Calculated properties

Within r²SCAN, Mg2Ga2Se2S3 in P1 is found to have a magnetic moment per atom of 0.0 μB/atom. Within r²SCAN, orthorhombic silver(I) chromate is found to have a magnetic moment per atom of 0.0 μB/atom. Within r²SCAN+rVV10, In4SnSe8 in R3m, No. 160 is found to have a magnetic moment per atom of 0.0 μB/atom. ZrTiN2 in R-3m was studied in r²SCAN, where its magnetic moment per atom equals 0.0 μB/atom. Ag7Sn in P-6m2, No. 187 was studied in GGA-PBEsol, where its magnetic moment per atom equals 0.0 μB/atom. Zr8C3N4 in R-3m, No. 166 was studied in r²SCAN, where its magnetic moment per atom equals 0.0 μB/atom. Cu3PTe4 in Pmn21, No. 31 was studied in r²SCAN+rVV10, where its magnetic moment per atom equals 0.0 μB/atom. Within r²SCAN, CdAlAsSe in Pca21, No. 29 is found to have a magnetic moment per atom of 0.0 μB/atom. Ti3ZnB4 in Pmmm, No. 47 was studied in r²SCAN, where its magnetic moment per atom equals 0.0 μB/atom. BaMn2P2 in I4/mmm was studied in r²SCAN, where its magnetic moment per atom equals 0.0 μB/atom. Within GGA-PBEsol, NiRuSe4 in P21/c, No. 14 is found to have a magnetic moment per atom of 0.0 μB/atom. Within optB86b-vdW, NbTe3 in P21/m, No. 11 is found to have a magnetic moment per atom of 0.0 μB/atom. BaSrLuBiO6 in F-43m, No. 216 was studied in r²SCAN, where its magnetic moment per atom equals 0.0 μB/atom. Within r²SCANh, Li4TeO5 in P-1, No. 2 is found to have a magnetic moment per atom of 0.0 μB/atom. manganese orthoarsenate in I-4, No. 82 was studied in r²SCAN+U, where its magnetic moment per atom equals 0.1 μB/atom. Within r²SCAN+rVV10, strontium tetrafluoroberyllate in P21/c, No. 14 is found to have a magnetic moment per atom of 0.0 μB/atom. Sr3Ga2O6 in R3, No. 146 was studied in r²SCAN, where its magnetic moment per atom equals 0.0 μB/atom. Within HSE06, InNbO3 in Fd-3m, No. 227 is found to have a magnetic moment per atom of 0.0 μB/atom. Within r²SCAN+rVV10, BaPb2Bi2 in I4/mmm, No. 139 is found to have a magnetic moment per atom of 0.0 μB/atom. Mg30ZnMnO32 in P4/mmm was studied in r²SCAN+U (remark: the magnetic order is undecided), where its magnetic moment per atom equals 0.1 μB/atom. Y2SiSe in I41/amd, No. 141 was studied in r²SCAN, where its magnetic moment per atom equals 0.0 μB/atom. Within r²SCAN, sodium metagermanate in Cmc21, No. 36 is found to have a magnetic moment per atom of 0.0 μB/atom. Within r²SCAN, HfGaGe in Cmcm, No. 63 is found to have a magnetic moment per atom of 0.0 μB/atom. KNa2BN2 in I4/mmm was studied in r²SCAN, where its magnetic moment per atom equals 0.0 μB/atom. Te3Se in C2/m, No. 12 was studied in rev-vdW-DF2, where its magnetic moment per atom equals 0.0 μB/atom. Within r²SCAN, Mn5PdS8 in F-43m, No. 216 is found to have a magnetic moment per atom of 0.6 μB/atom. SrGa2P2 in R-3m, No. 166 was studied in HSE06, where its magnetic moment per atom equals 0.0 μB/atom. Within r²SCAN, ordered CuBSe0.5S1.5 in C2, No. 5 is found to have a magnetic moment per atom of 0.0 μB/atom. Within r²SCAN, ordered Zr0.25Ti0.75N in Pm-3m, No. 221 is found to have a magnetic moment per atom of 0.0 μB/atom. cristobalite-type boron orthophosphate was studied in r²SCAN, where its magnetic moment per atom equals 0.0 μB/atom. Within r²SCAN, DyNiZn in P-62m, No. 189 (remark: 4f moments left out) is found to have a magnetic moment per atom of 0.0 μB/atom. Ga5As3Te3 in Cm, No. 8 was studied in r²SCAN, where its magnetic moment per atom equals 0.0 μB/atom.